Calculated properties

* orthorhombic Ir5Mn (Cmmm), elements: metals: r²SCAN lowest energy change on exchanging the positions of two dissimilar atoms 0.09 eV